Computed values

BEEF-vdW run on tetragonal Hf2Si [I4/mcm] finished: density of states within about 0.2 eV of the Fermi level = 0.404 states/eV per atom, shear modulus (Hill average) = 103.2 GPa, Young's modulus (Hill average) = 250.6 GPa, elastic constant C11 = 264.7 GPa, elastic constant C12 = 91.34 GPa, elastic constant C13 = 81.22 GPa
DFT (PBEsol) run on Mn2NiIn3 [P4/mmm], +3% biaxial strain in the (110) plane finished: density of states within about 0.2 eV of the Fermi level = 0.657 states/eV per atom, spin polarisation near the Fermi level = -23.12 %, largest spin moment on one atom = 3.221 μB, energy relative to the unstrained cell = 13.21 meV/atom, mean in-plane stress, positive in tension = 4.386 GPa
DFT (PBEsol) run on GdMn2Si2 [I4/mmm], +1.6% biaxial strain in the (001) plane, other dimensions held finished: density of states within about 0.2 eV of the Fermi level = 0.575 states/eV per atom, spin polarisation near the Fermi level = -17.88 %, largest spin moment on one atom = 6.767 μB, energy relative to the unstrained cell = 7.434 meV/atom, mean in-plane stress, positive in tension = 4.754 GPa
DFT (LDA) run on tetragonal Ir2GaB2 [I4/mmm] finished: density of states within about 0.2 eV of the Fermi level = 0.431 states/eV per atom